crystal & space group & theory & remark & magnetic moment [μB per atom] \\
\hline
CdI2-type RhTe$_2$ & - & r2SCAN & - & 0.00 \\
Cd(OH)2 & P-3m1 & r²SCAN+rVV10 & - & 0.00 \\
potassium lead chloride K$_2$PbCl$_6$ & No. 162 & r²SCAN+rVV10 & - & 0.00 \\
lead cadmium fluoride Pb$_2$CdF$_6$ & No. 15 & r2SCAN & - & 0.00 \\
HfMoS & P4/nmm & r²SCAN+rVV10 & - & 0.00 \\
YMgI5 & P2/m & r²SCAN+rVV10 & - & 0.00 \\
NbPt & Cmcm & PBE & - & 0.00 \\
Co2VSi & F-43m & r2SCAN & the magnetic order is undecided & 0.41 \\
BaScSn & P4/nmm & PBE & - & 0.23 \\
LaPt$_3$ intermetallic & No. 221 & r2SCAN & - & 0.00 \\
yttrium rhodium antimonide YRh$_2$Sb & No. 225 & r2SCAN & - & 0.00 \\
Nd2O2Te & I4/mmm & r²SCAN+rVV10 & 4f moments left out & 0.00 \\